Simulation summary

r2SCAN meta-GGA predicts that Fe2Pd3Au in Cmmm has a density of states N(E) averaged over approximately EF ± 0.4 eV of 0.618 states/eV per atom, a spin polarization near the Fermi level of -58.24 % and a maximum local spin moment of 3.311 Bohr magnetons.
r2SCAN meta-GGA predicts that CsAg2BrCl2 in Cmcm, #63 has an enthalpy of formation of -1.1 eV atom⁻¹.
DFT (PBEsol) gives LaCN2Br in P21/m, #11 a mean atomic volume of 16 Å³ per atom.
r2SCAN meta-GGA predicts that Fe3CuSb4Te4 in Pm (remark: not the ground state) has a mean atomic volume of 29 Å³ per atom.
LAK predicts that LiNbO3-type ZnGeO3 in R3c has an onset energy of strong light absorption (abs. coeff. 10/μm) of 4.410 eV, a spectral reflectance at 589 nm of 11.60 %, an index of refraction n for 589 nm light of 2.033, an imaginary part of the refractive index at 589 nm of 0.000, an index of refraction n for 193 nm light of 2.252 and an imaginary part of the refractive index at 193 nm of 0.452.
r2SCAN meta-GGA predicts that Hf4Zr3Ti3Rh2 in R-3m (2 + 2 superlattice) has a theoretical electronic band gap of 0.0 eV.
r2SCAN meta-GGA predicts that TiPtSi2 (titanium platinum silicide) in Cmcm, #63 has a D_calc of 8.077 g/cc, a mean nearest-neighbour (NN) spacing of 2.425 Å, a lattice parameter a of 3.580 Å, a b of 18.07 Å, a unit-cell parameter c of 3.803 Å and a mean nearest-neighbour (NN) distance of titanium for a coordination number of 10 of 2.850 Å.
DFT (PBEsol) predicts that In2Ga2AsPSb2 in P2 (2 + 2 superlattice) has a mean atomic volume of 28 Å³ per atom.